Sc4Co3Al16 in P4/mmm / r2SCAN / DOS at EF: 0.24 per eV per atom
Sr2PtAuN in No. 123 / r2SCAN / DOS at EF: 0.37 per eV per atom
ScMgNi in No. 63 / r2SCAN / DOS at EF: 0.63 per eV per atom
TiNbMnRh in No. 99 / r2SCAN / DOS at EF: 0.45 per eV per atom
W3FeB4 in No. 25 / r2SCAN / DOS at EF: 0.25 per eV per atom
SrPdAg in Cmcm / r2SCAN / DOS at EF: 0.32 per eV per atom
Pt3Zn2Ga in P-3m1 / r2SCAN / DOS at EF: 0.42 per eV per atom
Fe4Ni5Zn in No. 47 / r2SCAN / DOS at EF: 0.51 per eV per atom